{"formula": "NbReS2Se2", "sg": "P3m1", "xc": "rev-vdW-DF2", "net magnetic moment μ [μB/atom]": 0.00}
{"formula": "TiNb3Co4", "sg": "P4/mmm", "xc": "DFT-LDA", "net magnetic moment μ [μB/atom]": 0.10}
{"formula": "kagome FeGe", "case": "FM ordering", "xc": "WC", "net magnetic moment μ [μB/atom]": 0.64, "measured": "FeGe (B20, P213): saturation moment per atom = 0.5 μB (bulk, field-saturated helimagnet)"}
{"formula": "Cs2MnS2", "sg": "Ibam", "case": "+0.75% uniaxial deformation along [001]", "xc": "DFT (PBEsol)", "net magnetic moment μ [μB/atom]": 1.00}
{"formula": "beta-CrPO4", "sg": "Cmcm", "case": "(001)-plane biaxial strain: +3%, cell clamped out of plane", "xc": "DFT (PBEsol)", "remark": "not the ground state", "net magnetic moment μ [μB/atom]": 0.50}
{"formula": "Co6TaGeSi", "sg": "P-6", "case": "alternating spin-up and spin-down (0001) planes", "xc": "DFT (PBEsol)", "net magnetic moment μ [μB/atom]": 0.00}
{"formula": "Ca3Ni7B2", "sg": "R-3m", "xc": "DFT (PBE)", "net magnetic moment μ [μB/atom]": 0.00}
{"formula": "GdPt4In", "sg": "F-43m", "case": "+1.5% biaxial strain parallel to (001)", "xc": "rSCAN", "net magnetic moment μ [μB/atom]": 1.18}
{"formula": "MgCoAu", "sg": "Amm2", "xc": "DFT (PBE)", "net magnetic moment μ [μB/atom]": 0.49}
{"formula": "CrP3O9", "sg": "Cc", "xc": "r2SCAN meta-GGA", "net magnetic moment μ [μB/atom]": 0.00}
{"formula": "CoTi3O7", "sg": "R-3", "xc": "PBE+U", "net magnetic moment μ [μB/atom]": 0.27}
{"formula": "Fe2OSe", "sg": "R-3m", "case": "on the lattice of Cd2OSe", "xc": "revPBE", "net magnetic moment μ [μB/atom]": 1.89}
{"formula": "BaCaMn2O6", "sg": "P4/mmm", "xc": "HSE06 hybrid DFT", "remark": "not the ground state", "net magnetic moment μ [μB/atom]": 0.60}
{"formula": "Mn2NiAuSb2", "sg": "R3m", "case": "at a pressure of 6 GPa", "xc": "DFT (PBEsol)", "net magnetic moment μ [μB/atom]": 1.46}
{"formula": "MoCrB4", "sg": "P6/mmm", "case": "+1.5% uniaxial deformation along [1-100]", "xc": "DFT (PBE)", "net magnetic moment μ [μB/atom]": 0.00}
{"formula": "SbVS4", "sg": "P-6m2", "xc": "PBE+D3(BJ)", "net magnetic moment μ [μB/atom]": 0.12}
{"formula": "Co2Pd", "sg": "P-3m1", "xc": "r2SCAN meta-GGA", "net magnetic moment μ [μB/atom]": 1.36}
{"formula": "Fe4Ni", "sg": "Fmmm", "xc": "DFT (PBEsol)", "net magnetic moment μ [μB/atom]": 1.90, "measured": "Fe0.8Ni0.2 (alloy): saturation moment per atom = 2.22 μB"}
{"formula": "SnReS3Se", "sg": "P3m1", "case": "at a pressure of 1 GPa", "xc": "HSEsol", "net magnetic moment μ [μB/atom]": 0.50}
{"formula": "CuCrTiS4", "sg": "Imma", "case": "+0.5% biaxial strain in the (100) plane", "xc": "r2SCAN meta-GGA", "net magnetic moment μ [μB/atom]": 0.43}
{"formula": "FeBr2", "sg": "P-3m1", "case": "keeping the FeCl2 lattice", "xc": "rev-vdW-DF2", "net magnetic moment μ [μB/atom]": 1.33}
{"formula": "IrCo3", "sg": "Pm-3m", "case": "on the lattice of TaCo3", "xc": "r2SCAN meta-GGA", "net magnetic moment μ [μB/atom]": 1.70}
{"formula": "Mn2YNbO6", "sg": "Cc", "xc": "r2SCAN meta-GGA", "net magnetic moment μ [μB/atom]": 1.00}
{"formula": "MnAuNiIn", "sg": "P-43m", "xc": "DFT (PBE)", "net magnetic moment μ [μB/atom]": 0.99}
{"formula": "Li4ScCo3O8", "sg": "R-3m", "xc": "r2SCAN meta-GGA", "net magnetic moment μ [μB/atom]": 0.00}
{"formula": "CaFe2S4", "sg": "I4_1/amd", "case": "at a pressure of 3 GPa", "xc": "HSEsol", "net magnetic moment μ [μB/atom]": 0.00}
{"formula": "Mn2TeSe", "sg": "P3m1", "xc": "SCAN", "net magnetic moment μ [μB/atom]": 2.50}
{"formula": "Pb2FeTaO6", "sg": "Fm-3m", "case": "+3% uniaxial deformation along [111], cell otherwise fixed", "xc": "r2SCAN meta-GGA", "remark": "not the ground state", "net magnetic moment μ [μB/atom]": 0.50}
{"formula": "RhCoPt2", "sg": "C2/m", "xc": "DFT (PBE)", "net magnetic moment μ [μB/atom]": 0.77}
{"formula": "NaMnO2", "sg": "P-1", "case": "-1% biaxial strain in the (001) plane", "xc": "DFT (PBE)", "net magnetic moment μ [μB/atom]": 0.00}
{"formula": "Fe4P", "sg": "P-43m", "xc": "DFT (PBE)", "net magnetic moment μ [μB/atom]": 1.56}
{"formula": "CoPS3", "sg": "C2", "xc": "r2SCAN+rVV10", "remark": "not the ground state; doubtful", "net magnetic moment μ [μB/atom]": 0.00}